Within r2SCAN, Rh$_{3}$Al$_{4}$ (C2/m) is found to have an average DOS within approximately ±0.4 eV of the Fermi level of 0.408 states/eV per atom.
Within HSE06, Sr$_{2}$Au$_{3}$ZnGa$_{4}$ (P-4m2) is found to have an average DOS within approximately ±0.4 eV of the Fermi level of 0.381 states/eV per atom.
Within HISS, the (110) surface of HgZn2S3 (P21) (11.4 Å film) is found to have a CBM depth below vacuum of 3.9 eV.
The (101) surface of Ta$_{2}$Rh$_{2}$In (I4/mmm) (9.3 Å thin film) was studied in HISS, where its average DOS within approximately ±0.2 eV of the Fermi level equals 0.525 states/eV per atom.
A neutral Y vacancy in YHfPt6 (P4/mmm) (32-atom cell) was studied in r2SCAN, where its average outward displacement of the defect's nearest neighbors equals -0.068 Å and its largest host-atom relaxation distance equals 0.110 Å.
Within HSE06, an In substitutional on Pd (next to 2 Ga, 8 Pd and 2 Zr) in ZrPd$_{6}$Ga (P4/mmm) (1 in every 24 substituted) is found to have an average DOS within approximately ±0.4 eV of the Fermi level of 0.148 states/eV per atom.
Within HSE06, the (010) surface of RbCdGeAs$_{2}$ (P-1) (15.6 Å thin film) is found to have a CBM depth below vacuum of 2.5 eV.
A W substitutional on Al in L21 Co$_{2}$FeAl (1 in every 8 substituted) was studied in HSE06, where its average DOS within approximately ±0.4 eV of the Fermi level equals 0.209 states/eV per atom, its spin polarisation near the Fermi level equals 36.98 %, its net spin magnetic moment per cell equals 43 μB and its maximum spin magnetic moment on a single atom equals 3.240 μB.